[WC] Pb₈S₆SeTe (R3̄m), -0.5% [0001] uniaxial strain: calculated VBM–CBM gap = 0.34 eV